Computed values

fluorine interstitial in melt-quenched amorphous InGaZnO4 (270 K/ps), site where it relaxes to a fluoride ion in the -1 charge state, F coordinated to Ga (2.06 Å) and In (2.21 Å), Fermi level at the CBM, relative to ½F2 by HISS (remark: a learned potential made the glass; not checked against measurements; one site in one model; includes a lasting rearrangement of the glass) → E_form, charge state -1 -3.39 eV
Ru(C2H5)Cp(CO) adsorbed on Ru(10-11) by r²SCAN+rVV10//rev-vdW-DF2 (remark: the same calculation in rev-vdW-DF2 missed its lab check; a bond is so stretched that an adsorbate may be little more than its pieces) → formation energy w.r.t. Ru(s) + CH4(g) + H2O(g) + H2(g) 6.39 eV